Simulation summary

r²SCAN gives monoclinic ordered Hf0.5Zr0.5O2 (P21) a compression modulus of 214 GPa.
r²SCAN gives monoclinic calcium scandium ruthenium oxide (Ca2ScRuO6) (P21/c) a compression modulus of 169 GPa.
r²SCAN predicts that AcGaO3 (Pm-3m) has a compression modulus of 191 GPa.
r²SCAN gives monoclinic manganese niobium sulfide (Mn2NbS6) (C2/m) a compression modulus of 28 GPa.
r2SCAN+U predicts that tetragonal CrGeO4 (I41md) has a compression modulus of 255 GPa.
r²SCAN predicts that hexagonal ThAl3 intermetallic (P63/mmc) has a compression modulus of 89 GPa.
r²SCAN gives tetragonal Al3CuP2Se2 (P-4m2) a compression modulus of 81 GPa.
r²SCAN predicts that rhombohedral copper mercury phosphide (Cu2Hg3P10) (R3m) has a compression modulus of 71 GPa.
r²SCAN predicts that cubic scandium zinc carbide (Sc3ZnC) (Pm-3m) has a compression modulus of 100 GPa.
r2SCAN+rVV10 gives rhombohedral calcium nitride chloride (R-3m) a compression modulus of 68 GPa.
r²SCAN predicts that orthorhombic Mn2Pb intermetallic (Cmcm) has a compression modulus of 58 GPa.
r²SCAN predicts that orthorhombic terbium chromite has a compression modulus of 210 GPa.